Formula	Case	Functional	Remark	Enthalpy of reaction at 298 K [kJ/mol]
gas-phase reaction MoH2Cp2 + Si(OCH3)(OSiH3)3 → MoH(CH3O)Cp2 + SiH(OSiH3)3	second reactant: a molecular model of a methoxy group; surface modeled: silica	r²SCAN-D4//ωB97X-D3(BJ)	not checked against measurements	130.0